Simulation summary

formula	symmetry	theory	remark	energy of mixing from BN and InN in the F-43m structure [meV/atom]
InBN2	#115	LDA	doubtful: the cell and its end members may not have kept one structure	587.5